Simulation summary

A (110) slab of AlRuMo (I4mm) (6.2 Å thick film) was studied in BEEF-vdW (remark: doubtful: it includes the strain energy of another functional's geometry), where its surface energy equals 2.48 J m⁻². The (11-20) surface of ScAgGa (P63/mmc) (6.7 Å film) was studied in GAM (remark: doubtful: it includes the strain energy of another functional's geometry), where its surface energy equals 1.18 J m⁻². Within DFT (PBEsol), a neutral missing antimony atom in Fe5Sb4 (I4/m) (supercell size: 27 atoms) is found to have a mean density of states in a window of roughly ±0.4 eV centred on EF of 0.910 states/eV per atom, a degree of spin polarisation around EF of -27.60 %, a net spin magnetisation per cell of 26.88 Bohr magnetons and a largest local spin magnetic moment μ_spin of 2.215 Bohr magnetons. Within GAM, a neutral N vacancy (next to 5 Mo and 1 Ti) in Ti5Mo3N4 (Pmm2) (24-atom cell, from the pure elements) (remark: doubtful: it includes the strain energy of another functional's geometry) is found to have a formation enthalpy of 0.36 eV. Within r2SCAN+SOC, a (001) slab of Sc2GeTe4 (P-1) (12.8 Å thick film) (remark: doubtful: it includes the strain energy of another functional's geometry) is found to have a surface energy of 0.84 J m⁻². An iridium atom occupying an aluminum lattice site in alpha2-trititanium aluminide (on 1 of 6 sublattice sites) was studied in DFT (PBEsol), where its ΔE_sub equals 0.04 eV. Within DFT (PBEsol), the (100) surface of GaAl4N5 (I-4) (7.0 Å film) is found to have a valence band maximum below the vacuum level of 5.70 eV. A (110) slab of Pd2Pt3 (I4/mmm) (3.9 Å thick film) was studied in HSEsol, where its work function φ equals 5.67 eV. A (100) slab of TiHf2Mg3N6 (C2/m) (19.8 Å thick film) was studied in hybrid DFT (HSE06), where its valence band maximum below the vacuum level equals 4.40 eV. A (001)-oriented film of IrLaGe2 (approximately 9 Å thick, with Ni on the outermost Ir sites) was studied in DFT (PBEsol), where its mean nearest-neighbour distance equals 2.589 Å, its height difference Δz between the highest and lowest atoms equals 6.681 Å and its nearest-neighbour distance from a substitution site to the rest of the slab equals 2.349 Å. Within PET-OMAD-S (machine-learned potential), a neutral missing hafnium atom in Zr3Hf2N5 (I4/mmm) (relative to the pure elements, supercell of 50 atoms) is found to have a formation enthalpy of 2.48 eV. Within DFT (r2SCAN), the (11-20) surface of TiNb2N3 (P-6m2) (7.3 Å film) is found to have a mean nearest-neighbour distance of 2.088 Å, a separation of the film's two opposite outermost atomic planes of 5.712 Å and a closest atom–atom distance of 1.955 Å. A neutral missing indium atom in InNaCs2H6 (Fm-3m) (supercell size: 40 atoms) was studied in DFT (r2SCAN), where its largest local spin magnetic moment μ_spin equals 0.100 Bohr magnetons. Within HISS, a (0001) slab of WNb3 (R-3m) (3.7 Å thick film) is found to have a work function φ of 3.68 eV. A (100) slab of Al3Ga2Mg2 (C2/m) (9.5 Å thick film) was studied in DFT (r2SCAN), where its mean nearest-neighbour distance equals 2.671 Å, its separation of the film's two opposite outermost atomic planes equals 7.875 Å and its closest atom–atom distance equals 2.581 Å. A 2D sheet of ZrHf3S8 (R-3m) (layer number N = 1) was studied in DFT (LDA), where its calculated min. direct gap equals 1.083 eV.